First-principles data

Task: estimate the r2SCAN+rVV10 result for a surface N atom (bonded to 3 Ti, and to Si of the adsorbate; 0.1 Å above the adsorbate-free surface's top heavy atom) beside the adsorbed product of the step N-H* + SiH(NMe2)3 → N-SiH(NMe2)2* + HNMe2 on TiN(111), with a full layer of NH in the places of the next N (coverage 1.08 per nm²) (remark: an idealized termination; the product may have lower forms).
Answer: shortest N–Ti bond 2.06 Å, longest N–Ti bond length 2.10 Å and N(surface)-Si(adsorbate) bond distance 1.71 Å